(012)-twin boundary in the C54 form of TiSi$_{2}$, a, b, c in order of increasing length / RPBE (remark: not checked against measurements) / specific grain boundary energy 1.324 J m⁻²
β-Sn symmetric tilt GB (rotation axis [010], GB plane (501)) / GGA-PBEsol (remark: the same calculation in r2SCAN missed its lab check; a lower structure may exist; may depend on the cell's size; sensitive to the k-points) / specific grain boundary energy 0.210 J m⁻²
Σ33 (441)[1$\bar{1}$0] CSL symmetric tilt grain boundary in Ir (fcc) / RPBE (remark: the same calculation in r2SCAN missed its lab check) / specific grain boundary energy 1.529 J m⁻²
asymmetric 46.4° grain boundary (12 -11 5)/(16 -3 -5) (Σ29) in bcc W / r²SCAN (remark: not checked against measurements) / interfacial energy of the grain boundary 2.8 J m⁻²
the asymmetric 61.9° grain boundary (1 -5 5)/(-7 -1 1) (Σ17) in CsCl-type ScAl / r²SCAN (remark: not checked against measurements; a lower structure may exist; may depend on the cell's size) / interfacial energy of the grain boundary 0.62 J m⁻²
CsCl-type RhAl containing a Σ17 (530)[001] symmetric tilt boundary / GGA-PBEsol (remark: not checked against measurements) / specific grain boundary energy 1.577 J m⁻²
(307)[010] symmetric tilt boundary of C11b-WSi$_{2}$ / GGA-PBEsol (remark: not checked against measurements) / specific grain boundary energy 1.736 J m⁻²
the (101)[010] symmetric tilt grain boundary in rutile SnO2 / r²SCAN (remark: not checked against measurements) / specific grain boundary energy 0.132 J m⁻² / BFV (boundary free volume per unit area) -0.03 angstrom
($\bar{1}$01) twin boundary of monoclinic HfO$_{2}$ / HSE (remark: not checked against measurements) / specific grain boundary energy 0.735 J m⁻²
Σ19 (532)[-111] symmetric tilt grain boundary in rock-salt MgO / r²SCAN (remark: not checked against measurements) / specific grain boundary energy 2.684 J m⁻² / BFV (boundary free volume per unit area) 0.73 angstrom
hcp Ru bicrystal interface, asymmetric 48° grain boundary, plane pair ($\bar{1}$ 1 0 2)/($\bar{1}$ 1 0 0) / GGA-PBEsol (remark: not checked against measurements) / interfacial energy of the grain boundary 1.59 J m⁻²
Σ65 (740)[001] symmetric tilt grain boundary in diamond-cubic Si / GGA-PBEsol (remark: not checked against measurements) / specific grain boundary energy 0.553 J m⁻²
asymmetric 90° grain boundary (1 -1 0)/(0 0 -1) in D023 Al3Zr / RPBE (remark: not checked against measurements) / interfacial energy of the grain boundary 0.89 J m⁻²
the Σ3 (552)/(112)[1-10] asymmetric tilt grain boundary in bcc Nb / GGA-PBEsol (remark: the same calculation in r2SCAN missed its lab check) / specific grain boundary energy 1.318 J m⁻²
the Σ17 (410)[001] symmetric tilt grain boundary in bcc Ta / r²SCAN (remark: this method missed its lab check) / interfacial energy of the grain boundary 1.484 J m⁻² / area-normalized excess volume 0.18 angstrom
asymmetric 44.4° grain boundary (1 -11 5)/(-1 -1 1) (Σ21) in fcc Cu / r²SCAN (remark: not checked against measurements) / interfacial energy of the grain boundary 0.92 J m⁻²